Task: estimate the GGA-PBEsol result for the band of the symmetric Rh-C stretch of CH bonded to two C and Rh (mixed with the skeletal bend at CH bonded to two C and Rh; 2 modes per cell) at the reacting site before the step C5H5* + H* → CpH (earlier: CpH dissociates at a bond to H) on clean (111) surface of rhodium (1.0 nm² cell) (remark: such values missed their lab check in r2SCAN+rVV10).
Answer: intensity-weighted harmonic frequency ΣI_iω_i/ΣI_i 374 1/cm